Computed values

| formula | symmetry | system | functional | remark | result |
|---|---|---|---|---|---|
| Rh5Si3 | Pbam | structure optimized with r2SCAN, axes chosen so that b > a > c | HSE06 + Boltzmann transport with a constant relaxation time | the same calculation in r2SCAN missed its lab check on Hall coefficients for a constant mean free path | 295 K ordinary Hall coeff. (low field, B along a, − for electrons, + for holes) 0.979 ×10⁻¹⁰ m³/C; ordinary Hall coefficient R0 at 295 K in a weak field parallel to b (negative for electron-like carriers) 0.792 ×10⁻¹⁰ m³/C; weak-field ordinary Hall constant at 295 K for a c-axis field (positive if hole-like) 1.29 ×10⁻¹⁰ m³/C; directional mean of the ordinary Hall coefficient for ωcτ ≪ 1 at 295 K (RH < 0 for electrons) 1.02 ×10⁻¹⁰ m³/C |
| palladium(II) selenide | P4_2/m | relaxed using the r2SCAN functional | LAK + Boltzmann transport with a constant mean free path | not checked against measurements; its Fermi surface is small, so slight doping could change this greatly; it has a gap, or nearly one, in some functional, so may be no metal | three-axis average of the transverse orbital MR at a field-mean free path product of 100 T nm 2.9 %; three-axis average of the transverse orbital MR at a field-mean free path product of 1000 T nm 200 %; longitudinal Lorentz-force magnetoresistance Δρ/ρ0 (three-axis mean, B × mean free path = 100 T nm) 0.15 %; longitudinal Lorentz-force magnetoresistance Δρ/ρ0 (three-axis mean, B × mean free path = 1000 T nm) 3.6 % |
| a-HfO2/a-In3GaZn2O8 interface with a nearby oxygen vacancy | - | d_int = 6.4 Å (in a-In3GaZn2O8, from interface #1) | TASK | one site in one model; the glass itself may hold the carrier; a lower structure may be missing; the same calculation in HSE06 missed its lab check | +2/0 CTL referenced to the VBM of amorphous In3GaZn2O8 1.86 eV |
| diamond cubic silicon | - | Sc(i), charge +1, spin 1, about C3v symmetry, nucleus: Si with 4 Si at 2.35 to 2.36 Å, 4.53 Å from the atom with the most spin, mean of 6 alike | DD-PBE0 on HSE06 geometries | the ground state is unsure | site spin magnetisation (Voronoi-cell integration) 0.012 electrons |
| HZO | Pc | Mn(Hf), alloy with ordered site occupancies, energetically preferred defect structure taken separately for each charge | HSE06 | not checked against measurements | relaxation volume in charge state 0 -3.1 Å³ |
| wurtzite-structure AlN containing 8.33 at.% magnesium and 8.33 at.% zirconium relative to total cations | - | (0001) film, equibiaxial strain +3%, one SQS realization, cell contents Al40Mg4Zr4N48 | HSE06 on r2SCAN+rVV10 geometries | this method missed its lab check | computed bandgap energy (counting any defect levels) 3.57 eV |
| bare TiN(100) | - | reaction MoF6 → MoF5* + F* at a full inhibitor layer of butylphosphonic acid (bound by BuPO3H2 → PC4H10O3* + ½ H2; 5.6 per nm²), 1.78 nm² cell | r2SCAN+rVV10 | not checked against measurements; from a constrained structure, not a true saddle; its electronic state is in doubt; the adsorbed precursor is ionized, so this holds only at about one per cell | activation barrier relative to the adsorbed state 6.11 eV |
| hydroxylated bixbyite In2O3(111), with 3.4 bridging OH per nm² | - | etch step HF(g) → F (on 1 In) + H (on 1 O) (HF splitting its H-F bond, starting over In and O), supercell cross-section 1.78 nm² | HSE06-D3(BJ)//r2SCAN+rVV10 | - | computed HOMO–LUMO gap of the thin slab before the step, including surface states 2.70 eV; highest occupied level of the slab relative to the vacuum level before reaction -6.47 eV; LUMO level of the slab before the etch step (E_vac = 0) -3.77 eV; computed post-reaction thin-slab bandgap (products adsorbed, surface states included) 2.67 eV |
| RhCl(PF3)2_ads on rhodium (111) | - | - | RPBE//rev-vdW-DF2 | the same calculation in rev-vdW-DF2 missed its lab check | E_ads (negative if bound) -1.48 eV; formation energy (reference states: Rh(s), HCl(g), HF(g), PH3(g), H2(g)) -3.60 eV |
| wurtzite gallium nitride | P6_3mc | H(i)–Sc(Ga) complex, spin-polarized, total moment 1 μB at charge state 0 and 0 μB at charge state -1 | HSE06 + one-dimensional multiphonon theory | one charge is never the lowest (negative U); the pair isn't bound at some charges; from an extrapolated curve; other routes probably dominate; such values missed their lab check badly, and real capture can be far faster | σp (direct multiphonon, 300 K, q = -1) 2.1e-16 cm²; σp (direct multiphonon, 150 K, q = -1) 2.3e-16 cm²; σp (direct multiphonon, 450 K, q = -1) 3e-16 cm²; hole capture coefficient Cp at 300 K by direct multiphonon capture, initial charge state -1 2.1e-09 cm³/s; activation energy of the hole capture cross section near 300 K for charge state -1 0.01 eV |
| Ta(CH3OH)(CH3O)(NH)* decomposition to Ta(CH3O)(NH)* and CH3OH* over the N-terminated (10-11) facet of epsilon-TaN | - | - | RPBE//rev-vdW-DF2 | - | energy barrier for the surface reaction from the adsorbed initial state 0.35 eV |
| the reaction COH* → OH* + C* on Ir(111) | - | - | rev-vdW-DF2 | not checked against measurements | ΔrE for separately adsorbed species 0.81 eV |